Calculated properties

compound	space group	system	theory	result
KZn2BO3Cl2	R32	ε_biax = +1.6% in the (0001) plane, all other strains zero	DFT (PBEsol)	strain-induced change in total energy 3.243 meV/atom
MgZn3O4	Amm2	ε_biax = -3.6% in the (010) plane, all other strains zero	rigid-ion Morse (force field)	strain-induced change in total energy 35.75 meV/atom; mean in-plane stress (negative in compression) -14.19 GPa
Pd3Ni4Ge4Si	I4mm	ε_biax = -1% in the (001) plane	PET-OMat-S (machine-learned potential)	strain-induced change in total energy 1.701 meV/atom; mean in-plane stress (negative in compression) -1.976 GPa
Ni4AuCuSn2	R-3m	ε_biax = +1.5% in the (0001) plane	PET-OMat-S (machine-learned potential)	strain-induced change in total energy 5.029 meV/atom; mean in-plane stress (negative in compression) 3.760 GPa
K4ZnCSe	R3m	ε_biax = -1% in the (0001) plane	DFT (LDA)	strain-induced change in total energy 0.817 meV/atom; mean in-plane stress (negative in compression) -0.485 GPa
zirconium silicon sulfide	P4/nmm	ε_biax = +0.5% in the (001) plane	DFT (LDA)	strain-induced change in total energy 0.675 meV/atom; mean in-plane stress (negative in compression) 1.458 GPa